{"formula": "monoclinic Sc₅SbTe₅", "sg": "C2/m, monoclinic", "xc": "r2SCAN meta-GGA", "G [GPa]": 36, "Young's modulus (Y) [GPa]": 90}
{"formula": "hexagonal V₂RuC", "sg": "P6₃/mmc, hexagonal", "xc": "r2SCAN meta-GGA", "G [GPa]": 87, "Young's modulus (Y) [GPa]": 237}
{"formula": "BaZr(AsO4)2", "sg": "C2/m", "xc": "r2SCAN+rVV10", "G [GPa]": 34, "Young's modulus (Y) [GPa]": 83}
{"formula": "tetragonal Cu₂AlBS₄", "sg": "I4̄, tetragonal", "xc": "r2SCAN+rVV10", "G [GPa]": 50, "Young's modulus (Y) [GPa]": 129}